First-principles data

[HSE06] low quartz (silica), Zr(Si)-O(i) associate, charge +2, spin 1, about C1 symmetry, nucleus: O with 1 Si at 1.62 Å and 1 Zr at 1.94 Å, 2.62 Å from the atom with the most spin: isotropic ¹⁷O hyperfine coupling a = -3.40 MHz, axial ¹⁷O hyperfine coupling b (A∥ = a + 2b) = -2.28 MHz, quadrupole coupling eQVzz/h of ¹⁷O = -2.96 MHz, field-gradient asymmetry η = 0.24, net spin on the atom (in its Voronoi cell) = 0.023 electrons, net s spin on the atom (in its PAW sphere) = 0.001 electrons
[r²SCAN on HSE06 geometries] ferroelectric orthorhombic hafnia, C(O)-Vac(O) associate, charge -1, spin 1/2, on the O site with 3 Hf at a mean 2.10 Å and the O site with 4 Hf at a mean 2.18 Å, about C1 symmetry, nucleus: O with 4 Hf at 2.13 to 2.27 Å, 2.15 Å from the atom with the most spin (remark: this charge is never the stable one; the electron may be partly the host's own; in a test radical the isotropic part was over 25% off the all-electron value): isotropic ¹⁷O hyperfine coupling a = -18.2 MHz, axial ¹⁷O hyperfine coupling b (A∥ = a + 2b) = -2.32 MHz